[PBEsol+SOC] LaMnNP (P4/nmm, #129), +3% biaxial strain in the (001) plane: density of states within about 0.2 eV of the Fermi energy = 0.524 states/eV per atom, maximum spin magnetic moment on a single atom = 0.533 Bohr magnetons, largest orbital moment magnitude on any atom = 0.000 Bohr magnetons
[GGA-PBEsol] tetragonal dimolybdenum boride (I4/mcm, #140), +1% biaxial strain in the (001) plane: density of states within about 0.2 eV of the Fermi energy = 0.726 states/eV per atom, E_strained − E_unstrained = 3.832 meV atom⁻¹, direction-averaged in-plane stress σip (positive for tension) = 4.996 GPa
[r²SCAN] Zr₃PbC (Cmcm, #63): density of states within about 0.2 eV of the Fermi energy = 0.459 states/eV per atom
[r²SCAN] Pd₂Si (palladium silicide) (Fm3̄m, #225): density of states within about 0.2 eV of the Fermi energy = 0.571 states/eV per atom, average band velocity magnitude at EF = 5.901 10⁵ m/s
[r²SCAN+SOC] W₃Si₂ (P4/mbm, #127), -1% biaxial strain in the (001) plane (remark: doubtful): density of states within about 0.2 eV of the Fermi energy = 0.449 states/eV per atom
[rSCAN] δ-Al₃Ni₂: density of states within about 0.2 eV of the Fermi energy = 0.242 states/eV per atom
[vdW-DF3-opt2] Ru₂AgCu₅ (P3m1, #156) (remark: doubtful: the average over energy may be far from the value at the Fermi level itself, and can even change the other way): density of states within about 0.2 eV of the Fermi energy = 0.819 states/eV per atom
[HSE] ZrCoZn₅ (P4/mmm, #123): density of states within about 0.2 eV of the Fermi energy = 0.301 states/eV per atom
[r²SCAN+rVV10] Pt₂AgCu₃ (P4/mmm, #123): density of states within about 0.2 eV of the Fermi energy = 0.447 states/eV per atom
[N12] Ti₄ZrC₄ (I4/m, #87): density of states within about 0.2 eV of the Fermi energy = 0.299 states/eV per atom
[HSE] Cu4ZnGa3 (R-3m), on the lattice of Co4ZnGa3: density of states within about 0.2 eV of the Fermi energy = 0.147 states/eV per atom
[WC] NbAg₅ (P4/mmm, #123), on the lattice of ZrAg5: density of states within about 0.2 eV of the Fermi energy = 0.543 states/eV per atom
[SCAN] VPd₂Au (P4/mmm, #123): density of states within about 0.2 eV of the Fermi energy = 0.827 states/eV per atom, average band velocity magnitude at EF = 4.417 10⁵ m/s
[OFR2] CGeSi₃ (C2/m, #12): density of states within about 0.2 eV of the Fermi energy = 0.102 states/eV per atom
[WC] La₅As₄Bi (I4/mmm, #139), -3% uniaxial strain along [110]: density of states within about 0.2 eV of the Fermi energy = 0.104 states/eV per atom
[GAM] La₂Ni₂Au (Cmmm, #65), -2.4% biaxial strain in the (001) plane, other dimensions held: density of states within about 0.2 eV of the Fermi energy = 0.857 states/eV per atom, E_strained − E_unstrained = 14.61 meV atom⁻¹, direction-averaged in-plane stress σip (positive for tension) = -3.558 GPa